First-principles data

With r2SCAN+rVV10 and r2SCAN, we obtain for KLaS2 (space group R-3m) an electron Frohlich coupling of 2.34, an electron polaron binding of 85 meV, an electron polaron mass of 1.1 m_e, a hole Frohlich coupling of 3.01, a hole polaron binding of 110 meV and a hole polaron mass of 2.5 m_e. With r²SCAN, we obtain for lithium cadmium borate (space group P1̄) (remark: without LO-TO splitting) a highest zone-center phonon of 1264 cm⁻¹.